Within r2SCAN+rVV10, the reaction C3H7ClSi* → C3H7* + ClSi* at a full inhibitor layer of trichloro(propyl)silane (bound by Si(nPr)Cl3 → SiC3H7Cl* + 2 Cl*; 1.3 per nm²) on bare Ru(0001) (1.57 nm² cell) (remark: an unconfirmed saddle) is found to have a Bader charge on the reacting Ru atom in the transition state of -0.03 e, a Bader charge on the reacting Si atom in the transition state of 1.41 e and a Bader charge on the reacting C atom in the transition state of -0.45 e.